When an O vacancy with 2 Al in place of Hf and Zr beside it near the interface of orthorhombic Hf0.5Zr0.5O2(100) on amorphous SiO2 (located 0.3 Å inside the orthorhombic Hf0.5Zr0.5O2 layer from interface 1) is calculated with HSE06 (remark: one site in one model; involves a charge at which the stack's own anions bond to each other; this method missed its lab check), the ε(+2/0) − E_VBM (orthorhombic Hf0.5Zr0.5O2) is 1.53 eV.